Calculated properties

| compound | space group | case | functional | result |
|---|---|---|---|---|
| yttrium bismuth plutonium oxide Y₂BiPuO₈ | Cmmm, #65 | - | r2SCAN+U | V_zz at the Y nucleus 4.64 ×10²¹ V/m²; (V_xx − V_yy)/V_zz at the Y site 0.43; V_zz at the Bi nucleus -23.3 ×10²¹ V/m²; (V_xx − V_yy)/V_zz at the Bi site 0.97; modulus of the bismuth nuclear quadrupole coupling e²Qq/h 237 MHz; highest nuclear quadrupole resonance frequency of bismuth 36.4 MHz |
| Pb(OH)Cl (lead hydroxychloride) | C2/m, #12 | - | r2SCAN+rVV10 | a-axis hole effective mass 0.55 m₀; m_h* along b 4.2 m₀; m_h* (⊥ ab plane) 5.4 m₀ |
| Ca2MnPd3Ge4 | P-4m2 | - | r2SCAN | B_0 91 GPa |
| RbLiSeF₆ | P312, #149 | - | r2SCAN | Rb 4p orbital occupancy per atom 6.0; occupied Rb 4p band centre relative to the VBM -8.15 eV; Se 4p orbital occupancy per atom 1.7; occupied Se 4p band centre relative to the VBM -6.20 eV; F 2p orbital occupancy per atom 5.5; occupied F 2p band centre relative to the VBM -3.26 eV |
| SrMgZn2Al2 | P-3m1 | - | r2SCAN | plasma frequency ω_p 4.90 eV; RMS Fermi velocity 7.37 ×10⁵ m/s; ρ_0 × λ 15.8 ×10⁻¹⁶ Ω m²; plasma frequency along the direction where it is lowest 4.39 eV; largest intraband plasma frequency 5.14 eV; ρ × λ (best axis) 14.5 ×10⁻¹⁶ Ω m² |
| Zn7Ga5 | C2/m | - | r2SCAN | unscreened Drude plasma energy 8.14 eV; minimum unscreened ħω_p over polarizations 6.27 eV; lowest plasmon energy ħω_pl 13.13 eV; −ε_1/ε_2 at 633 nm 1.2; total solar absorptance of an opaque surface 14 %; luminous transmittance T_lum for a 10 nm thin film 8 % |
| IrVTe4 | Pmn21 | - | r2SCAN+rVV10 | Ir 5d orbital occupancy per atom 8.1; occupied Ir 5d band center relative to the Fermi level -3.17 eV; V 3d orbital occupancy per atom 3.9; occupied V 3d band center relative to the Fermi level -1.62 eV; Te 5s orbital occupancy per atom 1.9; occupied Te 5s band center relative to the Fermi level -11.43 eV |
| cadmium rhodium oxide Cd₆RhO₈ | Fm3̄m, #225 | - | r2SCAN | mean Bader atomic volume of cadmium 14.5 Å³; mean Bader atomic volume of rhodium 10.7 Å³; mean Bader atomic volume of oxygen 12.8 Å³ |
| Ba3Rh7In2 | R-3m | - | r2SCAN | color coordinate L* 80; colour parameter a* 0.00; colour coordinate b* 5; C*_ab 5 |
| YBi₂O₄Br | P4/mmm, #123 | - | r2SCAN | O 2p orbital occupancy per atom 5.0; occupied O 2p band centre relative to the VBM -2.42 eV; Br 4p orbital occupancy per atom 5.6; occupied Br 4p band centre relative to the VBM -1.73 eV |
| Fe-Ni-Pd compound Fe₂Ni₃Pd₂ | C2/m, #12 | - | r2SCAN | bulk resistivity times mean free path along the axis where the product is largest 14.6 ×10⁻¹⁶ Ω m²; degree of transport spin polarisation 73 % |
| FeB-type YPt | - | - | r2SCAN | B_0 111 GPa |
| cesium lithium copper fluoride Cs₂LiCu₃F₁₂ | R3̄m, #166 | - | r2SCAN | mean Bader charge on cesium atoms 0.95 e; mean Bader charge on lithium atoms 0.92 e; mean Bader charge on copper atoms 1.76 e; mean Bader charge on fluorine atoms -0.68 e |
| potassium yttrium zirconium telluride K₃Y₃ZrTe₈ | R3̄m, #166 | - | r2SCAN+rVV10 | calculated E_g (direct) 1.02 eV; calculated band gap with SOC 0.73 eV |
| RbNb(AsO₄)₂ | C2/m, #12 | - | r2SCAN | calculated electronic band gap 3.00 eV |
| Zr-Ti-Co-Ni compound Zr₂Ti₅Co₂Ni | P4/mbm, #127 | - | r2SCAN | modulus of the cobalt nuclear quadrupole coupling e²Qq/h 71.7 MHz; highest nuclear quadrupole resonance frequency of cobalt 15.3 MHz; V_zz at the Ni nucleus -0.33 ×10²¹ V/m²; (V_xx − V_yy)/V_zz at the Ni site 0.00; modulus of the nickel nuclear quadrupole coupling e²Qq/h 1.28 MHz; highest nuclear quadrupole resonance frequency of nickel 0.641 MHz |
| Zr₆ON | R32, #155 | - | r2SCAN | zirconium 4d density of states at the Fermi energy per eV per zirconium atom 0.86; oxygen 2p density of states at the Fermi energy per eV per oxygen atom 0.042; nitrogen 2p density of states at the Fermi energy per eV per nitrogen atom 0.084 |
| barium oxide BaO₃ | Aea2, #41 | - | r2SCAN | conduction-band density-of-states effective mass 1.3 m₀; N_C (300 K) 3.9e+19 cm^-3; energy distance from the lowest conduction band to the next 0.25 eV; hole effective mass 2.7 m₀; DOS effective mass m*_DOS (holes) 2.6 m₀; N_V (300 K) 1.1e+20 cm^-3 |
| cesium potassium bismuth oxide Cs₃KBi₂O₅ | Cm, #8 | - | r2SCAN+rVV10 | m_e* (18° from a*) 1.3 m₀; electron mass parallel to the b-axis 2.2 m₀; electron effective mass along a direction 18° from [001] 4.3 m₀ |
| La-Ir-Pd compound LaIrPd | Imma, #74 | - | r2SCAN | La 5d orbital occupancy per atom 2.2; occupied La 5d band center relative to the Fermi level -3.02 eV; La 4f orbital occupancy per atom 0.2; occupied La 4f band center relative to the Fermi level -2.21 eV; Ir 5d orbital occupancy per atom 8.0; occupied Ir 5d band center relative to the Fermi level -2.58 eV |
| strontium calcium copper oxide SrCaCuO₃ | C2/m, #12 | - | r2SCAN | elastic constant C11 229 GPa; elastic constant C12 99.6 GPa; elastic constant C13 62.1 GPa; elastic constant C22 240 GPa; elastic constant C23 50.4 GPa; elastic constant C33 176 GPa |
| C₂₀H₃₆I₂N₄NiO₂ | P1̄, #2 | - | r2SCAN+rVV10 | band gap pressure coefficient 49.1 meV/GPa; calculated volume deformation potential of the band gap a_V -0.54 eV; calculated rate of change of the minimum vertical gap with the natural logarithm of volume -0.59 eV; bulk modulus B 11.0 GPa |
| Ba₂Pd₆SiSb | R3̄m, #166 | 121Sb Mössbauer spectrum | r2SCAN | Sb IS vs. InSb 2.67 mm/s; antimony nuclear quadrupole coupling e²Qq -1.96 mm/s; V_zz at the Sb nucleus 4.47 ×10²¹ V/m²; (V_xx − V_yy)/V_zz at the Sb site 0.00 |
| lithium bismuth scandium sulfide Li₃Bi₂ScS₆ | C2/m, #12 | - | r2SCAN shifted to the HSE06 gap + spin-orbit coupling | refractive index n (λ → ∞) 2.95; high-frequency dielectric constant 8.69; optical constant n at 589 nm 3.49; long-wavelength refractive-index anisotropy 0.270; birefringence at a wavelength of 589 nm 0.545; direct optical absorption onset E_onset at 1 μm⁻¹ 2.26 eV |